Simulation summary

| Crystal | Case | Method | Magnetic moment from the spin density inside the Co's atomic spheres at a simulation time of 15.34 fs [μB] | Magnetic moment from the spin density inside the Co's atomic spheres at a simulation time of 31.28 fs [μB] | Magnetic moment from the spin density inside the Co's atomic spheres at a simulation time of 43.98 fs [μB] | Magnetic moment from the spin density inside the Co's atomic spheres at a simulation time of 57.28 fs [μB] | Magnetic moment from the spin density inside the Co's atomic spheres at a simulation time of 74.25 fs [μB] | Magnetic moment from the spin density inside the Co's atomic spheres at a simulation time of 93.28 fs [μB] |
|---|---|---|---|---|---|---|---|---|
| bare Co(0001) slab | recoil ejection of Co from the surface, cell 0.63 nm², 0 K, top Co atom (the highest in the slab, 9 Co-Co bonds to the surface) recoiling with 8.514 eV at 50° from the outward normal, azimuth random and open, single trajectory | r²SCAN molecular dynamics | 2.01 | 2.13 | 2.22 | 2.25 | 2.31 | 2.40 |